First-principles data

Calculations on a Hf_Al center in theta-Al2O3 (charge 0, spin 1/2, on the Al site with 6 O at a mean 1.93 Å, about Cs symmetry, nucleus: Al with 6 O at 1.84 to 2.00 Å, 4.39 Å from the atom with the most spin) with PBEsol on HSE06 geometries (remark: the isotropic part lacks core polarization) yield an isotropic component of the aluminum-27 hyperfine interaction of 47.5 MHz and a b(²⁷Al) = (A∥ − A_iso)/2 of 1.41 MHz. Calculations on an O atom (bonded to 3 Ga; 2.73 Å from the defect) at interstitial H (charge -1; as a hydroxyl; nearest metals Ga at 2.4 Å, In at 2.7 Å, Ga at 3.0 Å, Ga at 3.3 Å and Ga at 3.4 Å) in amorphous In-Ga-Zn oxide (In:Ga:Zn = 1:4:1) with LAK on r2SCAN geometries (remark: such values missed their lab check; a learned potential made the glass; metals trap two of the electrons, and in HSE06 such forms are almost never as stable as charge +1; includes a lasting rearrangement of the glass) yield a ¹⁷O NMR quadrupolar coupling parameter C_Q of 3.95 MHz. With PBEsol ΔSCF on HSE06 geometries, we obtain for an O atom (bonded to 1 H at 0.99 Å, 1 Zn at 2.17 Å, 1 In at 2.18 Å and 1 Hf at 2.28 Å; bonded to the added H; 0.5 Å into the amorphous In3GaZn2O8 from the interface) at an O vacancy with added 2 H (charge +2; 0.4 Å into the amorphous In3GaZn2O8 from the interface) in a stack of a-HfO2/a-In3GaZn2O8 stack (remark: atoms' shifts narrowly missed their lab check; one small model of the interface) a ΔEB(O 1s) relative to the same atom in the defect-free system of 2.09 eV, an initial-state contribution to the O 1s core-level shift relative to the same atom without the defect of 1.50 eV and a final-state contribution to the O 1s core-level shift relative to the same atom without the defect of 0.59 eV. With optB86b-vdW on r2SCAN geometries, we obtain for dissolved Be in W [Pm-3n] (remark: the same calculation in r2SCAN missed its lab check) a Q_int (equilibrium, from the most stable site) of 2.83 eV.